{"formula": "AlN (P63mc) at a doping level of 1.3×10²¹ cm⁻³ (2.78% substitution of N by Se)", "case": "neutral dopants in periodic images, cell of undoped host at r2SCAN, Cs, no SOC", "xc": "HSE06 on r2SCAN geometries", "remark": "not checked against measurements", "calculated Se p in-gap level position (majority spin, mean) relative to the valence band maximum [eV]": 0.09, "calculated onset of the majority-spin Se p-derived gap state above the VBM [eV]": 0.01, "calculated upper edge of the majority-spin selenium p level in the band gap above the valence-band maximum [eV]": 0.19, "occupied fraction of the majority-spin Se p-derived defect level in the energy gap [%]": 100, "Se weight of the majority-spin Se p gap level [%]": 27}